the Σ55 (9-52)[11-2] symmetric tilt grain boundary in fcc Al | RPBE (remark: not checked against measurements) | W$_{sep}$ (work of separation) 1.35 J/m^2
coincidence interface of Ir(111) with N-terminated WC-type TaN(0001), matched at 16:13 surface cells, rotated by 13.9°, TaN strained by 2.7% and 2.7% | r2SCAN+rVV10 (remark: the same calculation in r2SCAN missed its lab check; an idealized interface; the parted face is only metastable) | work of separation with each face keeping its interfacial atoms 3.68 J/m^2
the Σ21 (541)[-111] symmetric tilt grain boundary in diamond-cubic Si | r2SCAN (remark: not checked against measurements; may depend on the cell's size) | W$_{sep}$ (work of separation) 2.84 J/m^2
[1$\bar{2}$10] symmetric tilt grain boundary with (10$\bar{1}$4) boundary plane in hcp Zr | RPBE (remark: not checked against measurements; the work of separation may be too high; may not be converged; may depend on the cell's size; the boundary is a wide layer) | W$_{sep}$ (work of separation) 2.64 J/m^2